Calculated properties

Compound	Space group	System	Method	Remark	Result
reaction cyclo[C(CH₂CH₃)CH₂CH₂CH₂CH]* → cyclo[C(CH₂CH₃)CH₂CH₂CHCH]* + H* on Al-terminated RuAl(100)	-	-	rev-vdW-DF2	-	r(C···H) of the scissile bond in the transition structure 1.86 Å; absolute value of the transition-state imaginary frequency, frozen slab 463 1/cm; Q_ads^TS (Bader, net) -1.62 e; ZPE correction to the forward barrier -0.14 eV
the gas-phase dissociative ionization e⁻ + GeMe3(NC4H8) → GeMe3 + NC4H8⁺ (rearranged) + 2 e⁻	-	ligand: pyrrolidino	PBE0-D3(BJ)//ωB97X-D3(BJ)	not checked against measurements	0 K thermochemical limit for the reaction 8.35 eV
zinc-blende aluminum phosphide	-	point defect Cr_Al	DD-RSH-CAM	this method missed its lab check	highest stable charge q 1 e; lowest stable charge state q -1 e
2H-aluminum nitride	-	point defect Vac_Al, charge 0, spin 3/2, about C3v symmetry, nucleus: Al with 4 N at 1.86 to 1.91 Å, 3.13 Å from the atom with the most spin, mean of 3 alike	PBEsol on HSE06 geometries	the isotropic part lacks core polarization	²⁷Al Fermi contact coupling A_iso -5.98 MHz; axial part b of the aluminum-27 hyperfine interaction (A∥ = A_iso + 2b) 0.34 MHz
P42/nmc-phase ZrO₂ whose cation sites are 3.12% Y and whose anion sites are 1.56% F	-	fully relaxed, single Zr₃₁YO₆₃F SQS	DFT-LDA	the same calculation in r2SCAN+rVV10 missed its lab check	ΔE relative to the polar Pca2_1 phase 10.9 meV per formula unit
ZrO₂(-111) (monoclinic, hydroxylated, bridging OH at 4.5 nm⁻²)	-	surface Zr atom (bonded to 6 O, and to N of the adsorbate; 1.5 Å below the adsorbate-free surface's top heavy atom) beside reacted Hf(NEtMe)4 (turned into C12H33HfN4 (with H from the slab, on O and Zr)), at a coverage of 0.75/nm²	PBEsol ΔSCF on r2SCAN+rVV10 geometries	its lab check passed, but had no case like this; other products may be lower; less sure for a transition metal in a compound	Zr 3d5/2 BE shift from the substrate signal 0.09 eV
aluminum-doped ZrO₂, antipolar orthorhombic phase (Pbca), 6.25% of cation sites doped, 1.56% of oxygen sites vacant as compensation	-	ε_xx = ε_yy = +1% referred to the polar phase's (111) plane, this phase's own lowest-energy orientation, one SQS realization, Zr₃₀Al₂O₆₃	r²SCAN	not checked against measurements	ΔE vs. polar Pca21 film 26.7 meV per formula unit
gaseous Cu(hfac)2	-	hfac: hexafluoroacetylacetonate	PBE0-D3(BJ)	-	Cu-O bond length (central atom to ligand) 1.91 Å; q(Cu) from IAO population analysis, central atom 1.30 e; Bader charge of the central Cu atom 1.28 e
adsorbate-free Ru (0001) facet	-	surface Ru atom (bonded to H and 9 Ru, and to C of the adsorbate; 0.1 Å above the adsorbate-free surface's top heavy atom) beside reacted HCOOH (split into CHO2 (on Ru) and H (on Ru)), at a coverage of 0.99/nm²	r2SCAN+rVV10	other products may be lower	bonded Ru–H distance 1.84 Å; minimum Ru–Ru bond length 2.65 Å; longest Ru-Ru bond distance 2.78 Å; bond length between surface Ru and adsorbate C 2.03 Å
gaseous AuCl(PH3)	-	name: chloro(phosphine)gold	ωB97M-V//ωB97X-D3(BJ)	not checked against measurements	IE_v 9.59 eV; adiabatic ionization energy (AIE) 9.49 eV; vertical EA 0.15 eV
the reaction Ni(CH2CHCH2)(Cp)* → Ni(CH2CHCH2)* + (Cp)* on Ni(111)	-	-	harmonic transition-state theory on rev-vdW-DF2	this method missed its lab check on barriers; the saddle is mainly another motion than the bond's breaking	log10 of the forward rate constant in s⁻¹ at 200 °C 8.1; log10 of the forward rate constant in s⁻¹ at 300 °C 8.8; log10 of the forward rate constant in s⁻¹ at 400 °C 9.3; log10 of the reverse rate coefficient in s⁻¹ per surface site at 300 °C, for unit coverages of the reacting species -4.4; log10 of the reactive sticking probability at 300 °C 0.0
amorphous Si3N4 with 4.3 NH2 and 4.3 NH per nm²	-	reaction N-H* + RuCp2 → N-Ru(C5H5)* + CpH (RuCp2 = bis(cyclopentadienyl)ruthenium) at a full inhibitor layer of acetic acid (bound by AcOH + NH2* → C2H3O2* + NH3; 4.3 per nm²), less one molecule per cell,, 1.16 nm² cell, gas at 10 Pa	transition-state theory on HSE06-D3(BJ)//r2SCAN+rVV10	not checked against measurements; its edge-sharing tetrahedra may be unusually reactive; one patch of a glass that a learned potential made; the slab has a lower form; with estimated vibrations	activation energy of the reaction from the adsorbed state, from the local Arrhenius slope at 250 °C 3.51 eV; log10 k_fwd (k_fwd in s⁻¹, adsorbed reactant) at 250 °C -22.0; log10 of the reverse rate constant in s⁻¹ at 250 °C 7.1; log10 of the reactive sticking coefficient at 250 °C -31.2
gas-phase reaction SiCl3OC(CH3)(CHC(CH3)(O)) → CH3C(O)CHCCH2 + SiCl3OH	-	-	r2SCAN-D4//PBE0-D3(BJ)	not checked against measurements	ΔH_298K of reaction 136.0 kJ mol⁻¹
C (carbon)	Fd-3m	compressed along the [111] axis, cell otherwise free to relax	r²SCAN	-	transverse strain perpendicular to the loading direction and to [1-10] at 12% compressive strain 1.0 %; transverse strain perpendicular to the loading direction and to [1-10] at 14% compressive strain 1.3 %; transverse strain perpendicular to the loading direction and to [1-10] at 16% compressive strain 1.6 %; transverse strain perpendicular to the loading direction and to [1-10] at 18% compressive strain 2.0 %; transverse strain perpendicular to the loading direction and to [1-10] at 20% compressive strain 2.5 %; transverse strain perpendicular to the loading direction and to [1-10] at 22% compressive strain 3.2 %
substitutional Sb on the Se site in freestanding 1T-PtSe₂ monolayer	-	-	HSE	a charge is only barely stable; such values missed their lab check	(+/0) charge transition level above the VBM 0.09 eV; (+/0) charge transition level below the CBM 1.89 eV; defect level ε(+1/0) with respect to the vacuum level -6.04 eV
O vacancy near the interface of a HfO₂ and SiO₂ bilayer on Si(001), HfO₂ outermost	-	Hf-coordinated site (CN = 3) in a-HfO₂, d = 3.5 Å from interface 2, the first SiO₂/HfO₂ junction	HISS	one site in one model; a metastable level in HSE06; the glass itself may hold the carrier; a nearby site is lower; a lower state of another sort isn't counted; the same calculation in HSE06 missed its lab check	ε(+1/0) − E_VBM, Si 1.07 eV
non-crystalline AlF₃	-	reaction Al* + 3 F* + 3 Hacac(g) → Al vacancy + Al(acac)3(g) + 3 HF(g) at a top Al atom (originally bonded to 5 F), 1.39 nm² surface cell	r2SCAN+rVV10	this method missed its lab check on which materials etch; one site of one small amorphous model	overall reaction energy per atom removed 3.18 eV
gaseous SiCl(OtBu)	-	name: (tert-butoxo)chlorosilicon	ωB97M-V//ωB97X-D3(BJ)	not checked against measurements	adiabatic ionization energy (AIE) 8.76 eV
a-HfO₂ slab with 6.7 surface OH per nm²	-	reaction MoO2Cl2 → MoO2Cl* + Cl* at a full inhibitor layer of butylphosphonic acid (bound by BuPO3H2 + OH* → PC4H10O3* + H2O; 3.3 per nm²), less one molecule per cell,, surface cell area 1.19 nm², p = 10 Pa	transition-state theory on r2SCAN+rVV10	not checked against measurements; one patch of a glass that a learned potential made; the product can fall back, so it assumes a further step that takes 1 s; with estimated vibrations	log10 of the net rate per site in s⁻¹ at 250 °C, for this reaction in the absence of competing ones -3.4; log10 of the net rate per site in s⁻¹ at 400 °C, for this reaction in the absence of competing ones -5.7; log10 of the net rate per site in s⁻¹ at 550 °C, for this reaction in the absence of competing ones -7.2
amorphous In-Ga-Zn oxide (In:Ga:Zn = 3:1:1)	-	O atom (bonded to 2 In, 1 Ga and 1 Zn; 3.83 Å from the defect) at interstitial H (charge -1; as a hydroxyl; nearest metals In at 2.5 Å, Zn at 2.7 Å, In at 2.7 Å, In at 2.8 Å and Zn at 3.1 Å)	r²SCAN	not checked against measurements; a learned potential made the glass; it may ionize in a larger cell; metals trap two of the electrons, and in HSE06 such forms are almost never as stable as charge +1; without the cell's charged background, about 0.2 eV higher per unit of positive charge; with the core hole its sign may differ	initial-state contribution to the O 1s binding energy shift from the average over O atoms in the defect-free film -0.68 eV; initial-state chemical shift of the O 1s XPS binding energy from the same atom's defect-free value -0.15 eV
PF* on the Si-terminated hexagonal MoSi₂(10-11) surface	-	-	rev-vdW-DF2	this method missed its lab check	formation energy E_f with respect to gaseous HF, PH₃ and H₂ -1.21 eV
diffusion of the Si self-interstitial along the coincidence interface of tetragonal MoSi2(110) with N-terminated WC-type TaN(0001)	-	4:9 coincidence cell, rotation angle 0.1°, TaN strained by 2.8% and 2.5%	GGA-PBEsol	the same calculation in r2SCAN missed its lab check; an idealized interface	E_seg relative to the same defect in bulk MoSi₂ (negative = bound) -6.52 eV
D022 Al3Ti(112) / 4 atomic planes of hcp Ru(0001) / D022 Al3Ti(112) junction	-	stack listed bottom to top, 3:13:3 surface unit cells, maximum strain 2.6%, twist between close-packed rows of successive crystals 19° then 19°, leads twinned	r²SCAN	an idealized interface	interlayer spacing (between the lower Al3Ti and the Ru) 2.19 Å; shortest distance from Al atoms in the lower Al₃Ti to Ru atoms in the ruthenium layer 2.44 Å; shortest distance from Ti atoms in the lower Al₃Ti to Ru atoms in the ruthenium layer 2.35 Å
bare (0001) face of cobalt	-	reaction HfCp(NMe2)3 → Hf(NMe2)3* + C5H5* (HfCp(NMe2)3 = (cyclopentadienyl)tris(dimethylamido)hafnium), 0.84 nm² supercell	rev-vdW-DF2//r2SCAN+rVV10	r2SCAN+rVV10 missed its lab check on barriers; from a constrained structure, not a true saddle	apparent activation energy relative to the separated reactants -0.92 eV
the aqueous cleavage of the Si-N bond of SiF3-NH2 (a cluster model of silicon nitride) by acid hydrolysis with H3O⁺	-	3 further explicit waters, etchant at 1 mol/L, associative path	ωB97M-V/SMD//B3LYP-D4	this method missed its lab check; probably too high, as the hydronium must stay beside the bond	electronic energy of the reactant complex relative to the isolated reactants -25.4 kJ mol⁻¹; electronic energy ΔE of transition state 1 (hydrogen transfer and Si–O bond formation) referenced to the free reactants -16.8 kJ mol⁻¹; electronic energy of intermediate 1 (adduct) referenced to the infinitely separated reactants -36.6 kJ mol⁻¹; second-step (H transfer) transition-state electronic energy relative to the reactants at infinite separation -33.1 kJ mol⁻¹; electronic energy of the adduct intermediate IM2 with respect to the separated reactants -81.5 kJ mol⁻¹; electronic energy ΔE of the third reaction intermediate (adduct) measured from the separated reactants -102.0 kJ mol⁻¹
amorphous 3:1:2 indium-gallium-zinc oxide	-	Ga atom (neighbours O at 1.87, 1.92, 1.93, 1.95 and 2.00 Å; nearest metal In at 2.97 Å), pristine, quenched model 6	r2SCAN ΔSCF	not checked against measurements; a learned potential made the glass	gallium 2p core-level binding energy minus its mean value in the film without defects -0.09 eV
monoclinic P21/c ZrO₂ with 9.38% cation-site Cd doping and 4.69% of O sites vacant for charge compensation	-	fully relaxed, single Zr₂₉Cd₃O₆₁ SQS	r²SCAN	not checked against measurements	orientationally averaged ε_∞ 4.75
amorphous 4:1:1 indium-gallium-zinc oxide	-	O atom (bonded to 2 In and 1 Ga; to 2 In, 1 Ga and 1 Zn without the defect; 3.49 Å from the defect) at interstitial H (charge -1; as a hydroxyl; nearest metals Ga at 2.3 Å, In at 2.4 Å, In at 2.6 Å, Zn at 2.7 Å and In at 2.7 Å)	HSE06 on r2SCAN geometries	such values missed their lab check; a learned potential made the glass; metals trap two of the electrons, and in HSE06 such forms are almost never as stable as charge +1	¹⁷O QCC (C_Q) 4.53 MHz
gas-phase dissociative electron attachment e⁻ + SiCpMe → SiCp + CH3⁻	-	-	r2SCAN-D4//ωB97X-D3(BJ)	not checked against measurements	0 K thermochemical limit for the reaction 2.82 eV
diamond cubic silicon	Fd-3m	point defect Taᵢ, spin state with total moment 1 μB for defect charge 0 and 0 μB for defect charge -1	r²SCAN	such energies were too low in their lab check	vertical optical ionization energy, electron to the conduction band, initial charge state -1 0.17 eV; vertical luminescence energy for valence-band hole capture, initial defect charge -1 0.60 eV; E_opt (vertical), hole photoionization to the valence band from charge 0 0.73 eV
La,Ta-codoped polar orthorhombic ZrO₂ (Pca2₁) with 6.25% La and 6.25% Ta on the cation sites	-	(001) film, biaxial strain ε = -2%, one quasi-random cation arrangement in a Zr₂₈La₂Ta₂O₆₄ cell	GGA-PBEsol	not checked against measurements	one third of the trace of the static dielectric tensor at fixed strain 26.9; out-of-plane static relative permittivity of the film, strain-clamped 29.8; orientationally averaged ε_∞ 5.55; ε_aa(0) at fixed strain, a being the long axis 22.5; clamped static relative permittivity along b 28.5; static dielectric constant parallel to the polarization axis c at constant strain 29.8
gas-phase reaction e + SO(OH) → S(OH) + O⁺ + 2e	-	-	PBE0-D3(BJ)//ωB97X-D3(BJ)	not checked against measurements	0 K thermochemical limit for the reaction 18.79 eV